Computed values

* interstitial O near the interface of SiO2 on Si0.5Ge0.5(001) strained to Si, 0.3 Å into the amorphous SiO2 from interface 1, bonded to 2 Si at charge 0, bonded to 2 Si at charge -2: DFT-HSE06 (remark: one site in one model; a metastable level; its rebonding leaves an atom further out short of a bond; this method missed its lab check) -1/-2 CTL relative to the Si0.5Ge0.5 VBM 0.63 eV, (-1/-2) charge transition level below the CBM of Si0.5Ge0.5 0.11 eV, (-1/-2) charge transition level above the a-SiO2 VBM 4.64 eV, E_C − E_t (-1/-2, a-SiO2) 2.83 eV